{"formula": "Zr2Ni", "sg": "C2/m", "xc": "r²SCAN", "Fermi-level density of states [per eV per atom]": 0.95}
{"formula": "CeGeNa2Te4", "sg": "No. 10", "xc": "r2SCAN+rVV10", "distance to the convex hull [meV/atom]": 83, "cohesive energy E_c [eV/atom]": 3.54, "ρ [g/cm3]": 5.19, "energy of formation including the spin-orbit interaction [eV/atom]": -0.958}
{"formula": "CrW5", "sg": "No. 65", "xc": "r²SCAN", "zz component of the Cr electric-field-gradient tensor in its principal axis system [×10²¹ V/m²]": 1.01, "η of the EFG at Cr": 0.05, "magnitude of the Cr quadrupole coupling constant [MHz]": 3.66, "highest nuclear quadrupole resonance frequency of chromium [MHz]": 1.83}
{"formula": "Ca2FeO6Pt", "sg": "No. 12", "xc": "r2SCAN+U", "logarithmic volume derivative of the magnetic moment": 0.57, "hydrostatic bulk modulus [GPa]": 171}
{"formula": "Cu4Sr5", "sg": "No. 193", "xc": "r²SCAN", "heat of formation [eV/atom]": 0.14}
{"formula": "BrClOV", "sg": "No. 5", "xc": "r2SCAN+U+rVV10", "hole mass along the b-axis [m₀]": 3.6, "hole band mass in a direction inclined at 3° to [100] [m₀]": 7.0, "hole mass 3° off the ab-plane normal [m₀]": 19}
{"formula": "ZrNi4Cd", "sg": "F-43m", "xc": "r²SCAN", "dip position in the reflection spectrum [nm]": 530, "reflectivity at the dip [%]": 48}
{"formula": "Ca2Rh3As2", "sg": "C2/m", "xc": "r²SCAN", "zz component of the Ca electric-field-gradient tensor in its principal axis system [×10²¹ V/m²]": 1.99, "η of the EFG at Ca": 0.39, "magnitude of the Ca quadrupole coupling constant [MHz]": 1.96, "highest nuclear quadrupole resonance frequency of calcium [MHz]": 0.414, "zz component of the As electric-field-gradient tensor in its principal axis system [×10²¹ V/m²]": -2.58, "η of the EFG at As": 0.27}
{"formula": "Ga5PtY3", "sg": "No. 189", "xc": "r²SCAN", "reflectivity (450 nm) [%]": 56, "reflectivity (550 nm) [%]": 55, "reflectivity (633 nm) [%]": 56, "reflectivity (650 nm) [%]": 55}
{"formula": "Cr2GaMo", "sg": "No. 40", "xc": "r²SCAN", "Mo 4d partial density of states at the Fermi level per eV per Mo atom": 0.53, "Cr 3d partial density of states at the Fermi level per eV per Cr atom": 0.53, "Ga 4s partial density of states at the Fermi level per eV per Ga atom": 0.015, "Ga 4p partial density of states at the Fermi level per eV per Ga atom": 0.15}
{"formula": "AlAsBa2Pd6", "sg": "No. 166", "xc": "r²SCAN", "modulus of rigidity (G) [GPa]": 21.8, "Young modulus [GPa]": 60.3, "negative ratio of transverse to axial strain": 0.38, "ρ [g/cm3]": 7.68, "hydrostatic bulk modulus [GPa]": 85.6, "elastic anisotropy index Aᵁ": 1.4}
{"formula": "PtTi2V", "sg": "No. 40", "xc": "r²SCAN", "Fermi-level density of states [per eV per atom]": 0.81}